{"formula": "monoclinic ZnCa2Ge2", "sg": "C2/m", "xc": "r2SCAN", "DOS at EF [per eV per atom]": 0.13}
{"formula": "rhombohedral Tc3AlO12", "sg": "R3c", "xc": "r2SCAN", "electron effective mass m* [mₑ]": 8.90}
{"formula": "tetragonal Ni4NbZr4P4", "sg": "I4/m", "xc": "r2SCAN", "CIELAB lightness L*": 73, "CIELAB a* (+ red, − green)": 3, "b* (CIELAB color)": 2, "colour coordinate C* (CIELAB)": 3}
{"formula": "monoclinic Ir7Zr3Si4", "sg": "C2/m", "xc": "r2SCAN", "unscreened free-electron (Drude) plasma energy [eV]": 2.87, "unscreened plasma energy (minimum over polarisation directions) [eV]": 2.54, "lowest plasmon energy ħω_pl [eV]": 23.05, "solar absorptivity of the opaque material [%]": 47, "daylight transmittance of a 10 nm film [%]": 21, "spectral width of the indefinite-permittivity range [eV]": 0.00}
{"formula": "triclinic NbAg2RbCl8", "sg": "P-1", "xc": "r2SCAN+rVV10", "EFG Vzz (Nb) [×10²¹ V/m²]": 3.20, "η of the EFG at Nb": 0.79, "absolute value of eQV_zz/h at the niobium nucleus [MHz]": 24.7, "highest ν_NQR(Nb) [MHz]": 3.91}
{"formula": "cubic OsFr2Br6", "sg": "Fm-3m", "xc": "HSE06", "computed Eg [eV]": 1.50}
{"formula": "monoclinic Pt3Ni4Co", "sg": "C2/m", "xc": "r2SCAN", "computed Eg (with SOC) [eV]": 0.00}
{"formula": "rhombohedral PdNiF6", "sg": "R-3", "xc": "r2SCAN+U", "mean net atomic charge of Ni from Bader analysis [e]": 1.57, "mean net atomic charge of Pd from Bader analysis [e]": 1.92, "mean net atomic charge of F from Bader analysis [e]": -0.58}
{"formula": "tetragonal IrCo4Sc5", "sg": "P4/mmm", "xc": "r2SCAN", "11 component of the elastic stiffness tensor in Voigt notation [GPa]": 220, "12 component of the elastic stiffness tensor in Voigt notation [GPa]": 65.6, "13 component of the elastic stiffness tensor in Voigt notation [GPa]": 57.7, "33 component of the elastic stiffness tensor in Voigt notation [GPa]": 221, "44 component of the elastic stiffness tensor in Voigt notation [GPa]": 60.8, "66 component of the elastic stiffness tensor in Voigt notation [GPa]": 76.8}
{"formula": "TiV5Mo6", "sg": "Immm", "xc": "r2SCAN", "nearest-neighbour V–Mo distance [Å]": 2.63, "nearest-neighbour Ti–Mo distance [Å]": 2.68}
{"formula": "CaP", "sg": "P-6m2", "xc": "r2SCAN", "hull distance [meV atom⁻¹]": 42, "cohesive energy [eV/atom]": 3.98, "theoretical density [g/cm3]": 2.43}
{"formula": "tetragonal Ga2Cu9Y", "sg": "I41/amd", "xc": "r2SCAN", "interband imaginary permittivity ε″ at 0.5 eV": 186, "interband imaginary permittivity ε″ at 0.75 eV": 73, "interband imaginary permittivity ε″ at 1 eV": 39, "interband imaginary permittivity ε″ at 1.25 eV": 20, "interband imaginary permittivity ε″ at 1.5 eV": 13, "interband imaginary permittivity ε″ at 2 eV": 9.4}
{"formula": "orthorhombic AlSc2Si2", "sg": "Immm", "xc": "r2SCAN", "remark": "metallic, and in good metals electrons carry most of the heat", "Wiedemann–Franz estimate of κe at T = 300 K [W/mK]": 38, "Pugh's ductility index (B/G)": 1.49, "speed of longitudinal sound waves [km/s]": 7.83, "transverse speed of sound [km/s]": 4.66, "average sound velocity [km/s]": 5.16, "Debye temperature θD [K]": 592, "glass limit of κ_lat [W/mK]": 1.4}
{"formula": "perovskite strontium hafnium sulfide", "xc": "r2SCAN shifted to the HSE06 gap", "refractive index n (λ → ∞)": 2.54, "ion-clamped dielectric constant": 6.47, "n(589 nm)": 2.76, "birefringence in the long-wavelength limit": 0.136, "589 nm birefringence": 0.214, "photon energy hν at the 1 per micron onset of direct absorption [eV]": 2.50}
{"formula": "triclinic MgFe4P4O16", "sg": "P1", "xc": "r2SCAN+U shifted to the HSE06 gap", "RI at 589 nm (vibration direction 41° from a)": 1.66, "refractive index at 589 nm nearly normal to the ac plane": 1.69, "RI at 589 nm (36° from the c axis)": 1.75}
{"formula": "orthorhombic Ra2OI2", "sg": "Ibam", "xc": "r2SCAN+rVV10", "volume per atom [A^3/atom]": 38.1}
{"formula": "tetragonal AgLuOTe", "sg": "P4/nmm", "xc": "r2SCAN shifted to the HSE06 gap", "computed E_onset − Eg [eV]": 0.22, "photon energy hν at the 10 per micron onset of direct absorption [eV]": 2.57, "absorption coefficient at 589 nm from direct transitions [per μm]": 2.2, "limiting efficiency of a 0.5-micrometre-thick solar cell based on the direct absorption spectrum [%]": 19.8}
{"formula": "orthorhombic LiRb2PSe4", "sg": "Fddd", "xc": "r2SCAN+rVV10", "electron effective mass m* [mₑ]": 2.40}
{"formula": "Cs3Mg2CdF9", "sg": "P-3m1", "xc": "r2SCAN shifted to the HSE06 gap", "photon energy hν at the 1 per micron onset of direct absorption [eV]": 7.47, "computed E_onset − Eg [eV]": 0.07, "photon energy hν at the 10 per micron onset of direct absorption [eV]": 7.94, "absorption coefficient at 589 nm from direct transitions [per μm]": 0.00, "limiting efficiency of a 0.5-micrometre-thick solar cell based on the direct absorption spectrum [%]": 0.0}
{"formula": "cubic Ag7Cr", "sg": "Fm-3m", "xc": "r2SCAN", "mean atoms-in-molecules (AIM) basin volume for Cr [Å³]": 13.5, "mean atoms-in-molecules (AIM) basin volume for Ag [Å³]": 17.7}
{"formula": "TaNbIr6", "sg": "P4/mmm", "xc": "r2SCAN", "worst-axis ρ0λ [×10⁻¹⁶ Ω m²]": 14.4}
{"formula": "rhombohedral ZrU3Tl3S8", "sg": "R-3m", "xc": "HSE06", "computed Eg [eV]": 0.00}
{"formula": "orthorhombic strontium thiogallate", "sg": "Fddd", "xc": "r2SCAN", "nearest-neighbour Ga–S distance [Å]": 2.25, "nearest-neighbour Sr–S distance [Å]": 3.11}
{"formula": "CsMnTiS3", "sg": "P-1", "xc": "r2SCAN", "magnetic moment [μB/atom]": 0.00}